the reaction H2* → 2 H* on Ni/Si-terminated NiSi(111) precovered with 1.9 (EtCp) per nm², 1.54 nm² cell; rev-vdW-DF2 (remark: this method missed its lab check on clean surfaces' barriers; any barrier to entering the layer is left out); transition-state energy relative to the gas-phase reactant 0.19 eV
4H-SiC (space group P6₃mc, #186), nearest-neighbor B_{C}–Mg_{Si} pair, on the hexagonal site of Si and the quasi-cubic site of C, net spin 1 μB at charge 0 and 0 μB at charge -1; r2SCAN + one-dimensional multiphonon theory with HSE06 coupling (remark: one charge is never the lowest (negative U); from an extrapolated curve; near or past the s-wave limit, so it only shows fast capture; such values missed their lab check badly, and real capture can be far faster); direct multiphonon hole capture cross-section at room temperature, charge state -1 2.1e-13 cm²